Simulation summary

Compound & Space group & System & Theory & Remark & Result \\
\hline
amorphous SiO$_{2}$ with 4.1 OH per 100 Å² of surface & - & TaCl5 adsorbed on a full inhibitor layer of (dimethylamino)trimethylsilane (bound by SiMe3(NMe2) + H* → SiC3H9* + C2H7N; 2.8 per nm²), less one molecule per cell,, 1.45 nm² supercell & HSE06-D3(BJ)//r2SCAN+rVV10 & not checked against measurements; one patch of a glass that a learned potential made; the slab has a lower form & energy of molecular adsorption, with negative values meaning bound -0.94 eV \\
SrSn & Cmcm & axes c < a < b & r2SCAN + Boltzmann transport with electron-phonon scattering & this method missed its lab check & phonon-limited electrical resistivity along a at 295 K 39.8 μΩ-cm; electrical resistivity due to phonon scattering at 295 K, current along b 96.6 μΩ-cm; electrical resistivity due to phonon scattering at 295 K, current along c 30.9 μΩ-cm; phonon-limited ρ (295 K, from direction-averaged σ) 44.2 μΩ-cm; electron mean free path at 295 K, ρλ/ρ$_{ph}$ 8.97 nm \\
product complex of the gas-phase ligand exchange Ni(CH2CHCH2)Cp + SiH2Cl2 → NiHCp + SiHCl2CH2CHCH2 & - & multiplicity: singlet & ωB97X-D3(BJ) & - & silicon–carbon distance for the bond that the reaction forms 1.86 Å; Si-C MBO (bond formed on reaction) 1.08 \\
interstitial H in amorphous InGaZnO4 of low density (4.75 g/cm³) & - & mean over O sites bonded to 1 In + 2 Ga & r²SCAN & a learned potential made the glass; not checked against measurements & energy offset from the mean O site, q = +1 0.18 eV \\
Si(100)-(2×1), with one H on each dimer atom & - & etch step (*Si)SiI3 + I(g) → *Si• + SiI4(g) (I• breaking the last Si-Si back bond; once the site has reacted with 2 HI), 1.18 nm² cell & r2SCAN+rVV10 & its electronic state is in doubt; other bonds change too; without the halogen atom's spin-orbit coupling & ZPE correction to E$_{TS}$ (referenced to separated reactants) -0.02 eV \\
amorphous In-Ga-Zn oxide (In:Ga:Zn = 5:1:3) & - & O atom (neighbours Ga at 1.80 Å (which has 4 O), In at 2.16 Å (5 O), In at 2.18 Å (6 O); 3.27 Å from the defect) at an O vacancy (charge +1; the missing O was bonded to 3 In and 1 Zn; nearest metals Zn at 1.9 Å, In at 2.1 Å, In at 2.2 Å, In at 2.8 Å and Zn at 3.0 Å) & r²SCAN & not checked against measurements; a learned potential made the glass; it may ionize in a larger cell; this form is never the stable one in HSE06 & isotropic component of the ¹⁷O hyperfine tensor -60.8 MHz; principal ¹⁷O hyperfine coupling constant of smallest magnitude -53.9 MHz; principal ¹⁷O hyperfine coupling constant of intermediate magnitude -54.0 MHz; largest-magnitude principal value of the ¹⁷O hyperfine tensor -74.6 MHz \\
TiSi$_{2}$ (titanium disilicide) & #70 & boron atoms randomly occupying silicon lattice sites, 11.9 defects per 100 lattice sites, i.e. 18% of the Si sublattice, static lattice, directionally averaged & r2SCAN + Kubo-Greenwood on PBEsol geometries & not checked against measurements & residual resistivity ρ$_{0}$ 80.7 μΩ-cm; ρ$_{res}$/c (c = defect concentration) 6.8 μΩ cm per % of sites \\
interstitial O at the 180° domain wall on (010) in polar orthorhombic (Pca21) Hf0.5Zr0.5O2 & - & for a defect in the -2 charge state at (0.5, 0, 1) of the nonpolar parent cell, one per 53 Å² of wall, cation layers alternating along c, tetragonal distortion inverted, polar layers in registry, Pbca-like wall advancing as O moves through the cation plane & r2SCAN+rVV10 & not checked against measurements; the defect partly reverses its neighbours; the defect changes its form as the wall passes; a layer can be half reversed, so the wall's places are only nominal; the extra O can hold its layer partly reversed; a lower path may be missing; uncorrected for its images' field, which can attract the wall & overall energy barrier for the domain wall to pass the defect, easier direction 0.967 eV; overall energy barrier for the domain wall to pass the defect, harder direction 0.981 eV \\
N vacancy near the SiO$_{2}$/GaN interface, polar faces of GaN & - & 1.3 Å into GaN from interface 1, Ga-face GaN (0001) / SiO$_{2}$, 4-fold Ga coordination & HISS & one site in one model; shallow levels aren't counted; the defect moves or rebonds away from this site; includes a wider rearrangement of the stack & energetically favoured charge state with E$_{F}$ at the top of the GaN valence band 3 e; most stable defect charge when the Fermi energy is at the bottom of the GaN conduction band -1 e \\
β-phase Si$_{3}$N$_{4}$ (0001) surface functionalized with NH$_{2}$ at 6.0 groups/nm² and NH at 6.0 groups/nm² & - & etch step (*N)2SiF2 + MeOH(g) → (*N)SiF2(OCH3) + *NH (MeOH breaking the Si-N back bond; once the site has reacted with 1 HF; the site also has a dative bond to *NH2), 1.50 nm² surface cell & r2SCAN+rVV10 & - & calculated E$_{g}$ of the thin slab before reaction, surface states included 3.86 eV; calculated band gap of the thin slab at the transition state, including surface states 3.46 eV \\
gaseous La(NCO)3 & - & - & PBE0-D3(BJ) & - & permanent dipole moment 4.69 D; energy of the highest occupied molecular orbital -8.40 eV; calculated HOMO/LUMO gap, ΔE$_{H}$-L 5.95 eV; zero-point energy (ZPE) 100.0 kJ mol⁻¹; S°(298 K) 467 J/(mol K); harmonic frequency of the strongest IR band 2298 1/cm \\
gaseous CrO2H2 & - & name: dihydridodioxochromium & binary-encounter-Bethe (BEB) theory on Hartree-Fock orbitals with an ωB97M-V threshold & not checked against measurements; its ionization threshold is unsure; Hartree-Fock's electronic state may differ from DFT's & total electron-impact ionization cross section Q$_{ion}$(200 eV) 5.50 Å²; total electron-impact ionization cross section Q$_{ion}$(500 eV) 3.52 Å²; total electron-impact ionization cross section Q$_{ion}$(1000 eV) 2.22 Å² \\
gas-phase reaction LaCl3(NH2Me) → LaCl3 + MeNH2 & - & - & PBE0-D3(BJ) & - & La-L bond length in the reactant (L = leaving ligand, bound through N) 2.582 Å; total bond order to the leaving ligand (Wiberg-Mayer analysis) 0.42; relaxed force constant of the breaking bond 75 N/m; net Bader charge on the leaving group in the reactant 0.10 e; D$_{e}$ (frozen fragment geometries) 138 kJ mol⁻¹ \\
amorphous SiO_x (x = 1.5) in a supercell of composition Si$_{44}$O$_{66}$ & - & reaction Si-Si + HF → Si-F + H-Si of one molecule with one Si-Si bond, at one 2.33 Å bond selected for low transition-state energy, attacked Si coordinated by 2 O and 2 Si, leaving Si by 2 O and 2 Si, its other bonds at 101°, 111° and 122° to the breaking bond & r2SCAN+rVV10 & the glass is a bond-switching model & calculated zone-centre energy gap of the cell prior to the molecule's arrival 3.02 eV; calculated reactant-state energy gap of the cell at the Gamma point (molecule alongside) 3.06 eV; calculated E$_{g}$ (supercell, Γ, product state) 3.29 eV \\
clean molybdenum (110) surface & - & Mo(CO)6 adsorbed on a full inhibitor layer of HCOOH (bound by HCOOH → CHO2* + ½ H2; 7.2 per nm²), less one molecule per cell,, A = 1.54 nm², P = 10 Pa & transition-state theory on optB88-vdW//r2SCAN+rVV10 & not checked against measurements; with estimated vibrations & log10 of the equilibrium site occupancy (fraction of sites) by the intact molecule at 250 °C, neglecting reactions -5.9 \\
Ge(100)-(2×1), with one Cl on each dimer atom & - & etch step (*Ge)2GeCl2 + H(g) → (*Ge)GeHCl2 + *Ge• (H• breaking the Ge-Ge back bond; once the site has reacted with 1 Cl2), 1.28 nm² cell & r2SCAN+rVV10 & not checked against measurements; includes the strain of a crowded layer; its electronic state is in doubt & reaction energy from the separated reactants to the product -1.97 eV; reaction energy from the separated reactants to the product, at the best site found -2.04 eV \\
Al$_{2}$O$_{3}$ glass & - & reaction Al-O + NH3 → Al-NH2 + H-O of one molecule with one Al-O bond, one representative bond of length 1.91 Å between the attacked Al (bound to 5 O) and the departing O (bound to 4 Al, at 91°, 92° and 156° to the bond) & PBE0-D3(BJ) on r2SCAN+rVV10 geometries & a learned potential made the glass; the attacked bond doesn't fully break & calculated E$_{LUMO}$ − E$_{HOMO}$ at Γ for the TS cell 6.07 eV; calculated E$_{g}$ (supercell, Γ, product state) 6.23 eV \\
the reaction N(CH3)2* + N2H4* → HN(CH3)2* + NH2NH* on Mo/N-terminated β-Mo2N(001) & - & - & harmonic transition-state theory on r2SCAN+rVV10//rev-vdW-DF2 & the same calculation in rev-vdW-DF2 missed its lab check on barriers & log10(k$_{rev}$/s⁻¹) at 300 °C, per site at unit coverages 8.0 \\
the gas-phase abstraction RuCl4 + SiH3 → RuCl3 + SiH3Cl & - & - & ωB97M-V//ωB97X-D3(BJ) & - & Eckart tunneling factor at the highest transition state (100 °C, quartet path) 1; Eckart tunneling factor at the highest transition state (200 °C, quartet path) 1; Eckart tunneling factor at the highest transition state (300 °C, quartet path) 1; Eckart tunneling factor at the highest transition state (400 °C, quartet path) 1 \\
beta-gallium(III) oxide & #12 & C-N pair (C$_{O}$–N$_{O}$), charge 0, spin 1/2, on the O site with 3 Ga at a mean 1.87 Å and the O site with 3 Ga at a mean 1.87 Å, about Cs symmetry, nucleus: Ga with 5 O at 1.95 to 2.21 Å and 1 C at 2.01 Å, 2.01 Å from the atom with the most spin & PBEsol on HSE06 geometries & this charge is never the stable one & ⁶⁹Ga nuclear quadrupole coupling eQV_zz/h -40.6 MHz; local spin population from Voronoi analysis -0.001 electrons \\
Si0.5Ge0.5(100)-(2×1), with one H on each dimer atom, then modified (H replaced by F: 4.9 per nm²) & - & recoil ejection of SiF3 from the surface, T = 0 K, supercell area 1.22 nm², one trajectory following a 4.057 eV outward normal recoil of the whole SiF$_{3}$ species, with its Si atom 0.89 Å deeper than the topmost atom and 1 Si–Ge bond to the surface & r2SCAN molecular dynamics & - & upward displacement of the SiF$_{3}$ after 17.8 fs 0.52 Å; upward displacement of the SiF$_{3}$ after 37.3 fs 1.02 Å; upward displacement of the SiF$_{3}$ after 59.8 fs 1.50 Å; upward displacement of the SiF$_{3}$ after 91.3 fs 2.01 Å; upward displacement of the SiF$_{3}$ after 133.3 fs 2.50 Å \\
adlayer of atomic Si on Mo/Si-terminated tetragonal MoSi2(110) & - & surface cell area 1.25 nm² & RPBE//rev-vdW-DF2 & not checked against measurements; at best metastable in rev-vdW-DF2 & average formation energy per adsorbate at a coverage of 15.2 nm⁻², relative to gas-phase SiH$_{4}$ and H$_{2}$ -0.06 eV; average formation energy per adsorbate at a coverage of 16.0 nm⁻², relative to gas-phase SiH$_{4}$ and H$_{2}$ -0.02 eV; average formation energy per adsorbate at a coverage of 16.8 nm⁻², relative to gas-phase SiH$_{4}$ and H$_{2}$ 0.06 eV \\
gas-phase reaction Se(OtBu)2 + H2O → Se(OH)(OtBu) + tBuOH & - & - & transition-state theory on r2SCAN-D4//PBE0-D3(BJ) & not checked against measurements; the barrier from the reactants' complex may be much higher & log10 of the rate per molecule in s⁻¹ at a co-reactant partial pressure of 100 Pa and 200 °C -10.5; log10 of the rate per molecule in s⁻¹ at a co-reactant partial pressure of 100 Pa and 300 °C -8.3; log10 of the rate per molecule in s⁻¹ at a co-reactant partial pressure of 100 Pa and 400 °C -6.7 \\
gaseous RuI2(CO)3⁻ & - & doublet, anion of: tricarbonyldiiodoruthenium & ωB97X-D3(BJ) & - & stockholder (Hirshfeld) charge on Ru 0.17 e; net charge on each I atom from Hirshfeld population analysis -0.39 e; lowest net charge of one carbonyl ligand from Hirshfeld population analysis -0.14 e; most positive stockholder (Hirshfeld) charge on a single carbon monoxide ligand -0.10 e; spin population (Hirshfeld) of the ruthenium atom 0.62; per-atom I Hirshfeld spin population 0.06 \\